Q: What does PBEsol on rescaled r2SCAN geometries give for bromine in an interstitial position (Br_i) in TaN (P-62m, no. 189) (most stable site, Br takes a site of N and pushes that atom out, Br next to 5 Ta and 4 N, host N displaced off the lattice sites, Br taken from HBr with release of H2) (remark: not checked against measurements; the small cell strains the interstitial, raising its energy)?
A: The dissolution energy neglecting zero-point vibrations is 9.17 eV and the solution energy including r2SCAN zero-point energy is 9.19 eV.